{"compound": "AlVO₄", "space_group": "I4̄, tetragonal", "method": "HSE", "computed least direct gap [eV]": 5.19}
{"compound": "CrSeBr", "space_group": "Pmmn, orthorhombic", "method": "r2SCAN+rVV10", "volume [Å³ per atom]": 23.6}
{"compound": "Be₄O(SO₄)₃", "space_group": "F4̄3c, cubic", "method": "r2SCAN+rVV10", "static dielectric constant": 3.3}
{"compound": "Na₂LiVO₄", "space_group": "Pc, monoclinic", "method": "HSE", "computed least direct gap [eV]": 5.71}
{"compound": "Dy₂Hg₂Sn", "space_group": "Immm, orthorhombic", "method": "r²SCAN", "volume [Å³ per atom]": 25.6}
{"compound": "MgRhH", "space_group": "I4/mmm, tetragonal", "method": "r²SCAN", "net magnetic moment [μB per atom]": 0.00}
{"compound": "Ca₄Cu₃In₂P₅", "space_group": "P6̄m2, hexagonal", "method": "HSE", "volume [Å³ per atom]": 20.8}
{"compound": "KLiI₂", "space_group": "Pna2₁, orthorhombic", "method": "r²SCAN", "net magnetic moment [μB per atom]": 0.00}
{"compound": "SrZn₂O₃", "space_group": "Cmc2₁, orthorhombic", "method": "HSE", "computed least direct gap [eV]": 3.31, "density [g/cm³]": 5.16, "energy above competing phases [meV/atom]": 7}
{"compound": "SnBrCl", "space_group": "Pnma, orthorhombic", "method": "rev-vdW-DF2", "density [g/cm³]": 4.58, "energy above competing phases [meV/atom]": -10}
{"compound": "ScNiSn", "space_group": "F4̄3m, cubic", "method": "r²SCAN", "density [g/cm³]": 6.40, "energy above competing phases [meV/atom]": -19, "cohesive energy [eV/atom]": 4.63, "states at Fermi level [per eV per atom]": 1.05}
{"compound": "Na5AgSb2S6", "space_group": "Pm", "method": "r²SCAN", "mean electron effective mass [electron masses]": 0.64}